Simulation summary

Q: What does DFT-r2SCAN give for Fe2Y4In3 [P2/m, #10]?
A: The density of states within about 0.2 eV of the Fermi level is 0.619 states/eV per atom, the spin polarisation near the Fermi level is -22.47 %, the shear modulus (Hill average) is 32.62 GPa, the Young's modulus (Hill average) is 83.30 GPa, the largest spin moment on one atom is 2.397 μB and the Poisson's ratio (Hill average) is 0.277.

Task: estimate the DFT-r2SCAN result for Cu3Pt3Hf2 [Pmmm, #47].
Answer: density of states within about 0.2 eV of the Fermi level 0.652 states/eV per atom

Task: estimate the DFT-r2SCAN result for Sn2Au3Co3 [Pm, #6] (on the lattice of Co3Cu3Sn2) (remark: doubtful: it relaxed to a cell whose proportions differ from the given one's by over 8%).
Answer: density of states within about 0.2 eV of the Fermi level 0.790 states/eV per atom

Task: estimate the optB88-vdW result for HfMgTe2 [P6_3/mmc, #194].
Answer: density of states within about 0.2 eV of the Fermi level 0.043 states/eV per atom

Q: What does DFT-PBEsol give for UCuGa [P-62m]?
A: The density of states within about 0.2 eV of the Fermi level is 1.849 states/eV per atom, the spin polarisation near the Fermi level is 72.65 %, the shear modulus (Hill average) is 40.92 GPa, the Young's modulus (Hill average) is 110.0 GPa, the elastic constant C11 is 148.6 GPa and the elastic constant C12 is 89.20 GPa.

Task: estimate the BEEF-vdW result for BC2V6 [R-3] (+1% biaxial strain in the (0001) plane).
Answer: density of states within about 0.2 eV of the Fermi level 0.862 states/eV per atom

Q: What does MVS give for bcc iron?
A: The density of states within about 0.2 eV of the Fermi level is 0.619 states/eV per atom, the mean Fermi velocity is 5.051 10⁵ m/s, the spin polarisation near the Fermi level is -63.02 % and the largest spin moment on one atom is 2.677 μB.
Experimentally, it has an ordered moment of 2.2 μB (bcc, for Fe, 0 K, neutron diffraction).

Q: What does DFT-PBEsol give for Bi5AlBa2 [I4mm, #107]?
A: The density of states within about 0.2 eV of the Fermi level is 0.599 states/eV per atom, the shear modulus (Hill average) is 16.44 GPa, the Young's modulus (Hill average) is 42.96 GPa, the elastic constant C11 is 72.77 GPa, the elastic constant C12 is 20.62 GPa and the elastic constant C13 is 28.13 GPa.